Simulation summary

- the reaction Co(EtCp)* + O* → Co* + cyclo[C(CH2CH3)(O)CHCHCHCH]* on Co(0001): rev-vdW-DF2 (remark: a lower path, on which other bonds change too, may exist) Co-C distance in the transition state (breaking bond) 4.86 Å, C-O distance in the transition state (forming bond) 1.91 Å, magnitude of the transition state's imaginary frequency (rigid slab) 378 cm-1, net Bader charge on the adsorbate in the transition state -1.17 e, zero-point correction to the forward barrier -0.09 eV
- CH3N(CH3)CH2CHN(CH3)CH3 ligand detachment from Co(CH3N(CH3)CH2CHN(CH3)CH3)Cl2* to give CoCl2* and CH3N(CH3)CH2CHN(CH3)CH3* on the Al/Co termination of CoAl(110): rev-vdW-DF2 (remark: the barrier may be far too high, as the path may not begin at the reactant's lowest pose) Co-C distance in the transition state (breaking bond) 2.58 Å, magnitude of the transition state's imaginary frequency (rigid slab) 86 cm-1, net Bader charge on the adsorbate in the transition state -1.93 e, zero-point correction to the forward barrier -0.12 eV
- reaction Co(CO)* → Co* + CO* on Si-terminated CoSi2(111) precovered with 16.1 Si per nm², surface cell area 1.12 nm²: rev-vdW-DF2 (remark: the saddle has no imaginary mode on a rigid slab) Co-C distance in the transition state (breaking bond) 3.06 Å, net Bader charge on the adsorbate in the transition state -0.82 e, zero-point correction to the forward barrier -0.04 eV
- reaction Co(CO)* → Co* + CO* on Co/Si-terminated CoSi(100) precovered with 9.4 SiCl per nm², surface cell area 1.17 nm²: rev-vdW-DF2 (remark: the barrier may be too high, as the path starts above the reactants' lowest state; the layer rearranges into a higher form than its reference, and a lower one may exist) Co-C distance in the transition state (breaking bond) 2.81 Å, magnitude of the transition state's imaginary frequency (rigid slab) 102 cm-1, net Bader charge on the adsorbate in the transition state 0.16 e, zero-point correction to the forward barrier -0.08 eV